Q: What does transition-state theory on optB88-vdW//r2SCAN+rVV10 give for the reaction [C6H5S]* + HfCl4 → Cl* + [C6H5S]HfCl3 at a full inhibitor layer of benzenethiol (bound by PhSH → C6H5S* + ½ H2; 5.4 per nm²) on bare Cu(111) (1.48 nm² cell, gas at 10 Pa) (remark: not checked against measurements; from a constrained structure, not a true saddle; the top may be a constrained point on the way into the layer; with estimated vibrations)?
A: The log10(net TOF / s⁻¹) at 150 °C, without competing reactions is -8.7, the log10(net TOF / s⁻¹) at 250 °C, without competing reactions is -7.0 and the log10(net TOF / s⁻¹) at 350 °C, without competing reactions is -5.9.

Q: What does transition-state theory on ωB97M-V//r2SCAN+rVV10 give for the reaction Ru(dmbd)(CO)3 → RuC9H10O3* (in which its C bonds to the surface's O; Ru(dmbd)(CO)3 = tricarbonyl(2,3-dimethylbutadiene)ruthenium) on bare amorphous HfO2 (1.19 nm² cell, gas at 10 Pa) (remark: r2SCAN+rVV10 missed its lab check on sticking probabilities; one patch of a glass that a learned potential made; the product can fall back, so it assumes a further step that takes 1 s)?
A: The log10(net TOF / s⁻¹) at 150 °C, without competing reactions is -0.8, the log10(net TOF / s⁻¹) at 250 °C, without competing reactions is -3.5, the log10(net TOF / s⁻¹) at 350 °C, without competing reactions is -5.7 and the log10(net TOF / s⁻¹) at 450 °C, without competing reactions is -7.3.